The reaction O-H* + Si2H6 → O-SiH3* + SiH4 on amorphous SiO2 with a methylated surface, used as a model of SiOCH, having 2.8 Si-CH3 and 1.4 OH per square nanometer (1.45 nm² periodic slab, gas held at 10 Pa) was studied in transition-state theory on r2SCAN+rVV10 (remark: this method missed its lab check on sticking probabilities; one patch of a glass that a learned potential made; the slab may have a lower form; with estimated vibrations), where its log10 A (s⁻¹), reaction from the adsorbed state, 250 °C equals 11.6 and its log10 of the rate constant from the adsorbed state in s⁻¹ at 250 °C equals -4.8. The reaction [C5H4N]* + Ru(dmbd)(CO)3 → [C5H4N]Ru(dmbd)(CO)2* + CO (Ru(dmbd)(CO)3 = tricarbonyl(2,3-dimethylbutadiene)ruthenium) at a full inhibitor layer of pyridine (bound by pyridine → C5H4N* + ½ H2; 4.5 per nm²) on clean TiN(100) (1.78 nm² periodic slab, gas held at 10 Pa) was studied in transition-state theory on r2SCAN+rVV10 (remark: not checked against measurements; a structure isn't fully relaxed; from a constrained structure, not a true saddle; its electronic state is in doubt; with estimated vibrations), where its log10 A (s⁻¹), reaction from the adsorbed state, 250 °C equals 11.1 and its log10 of the rate constant from the adsorbed state in s⁻¹ at 250 °C equals -47.3.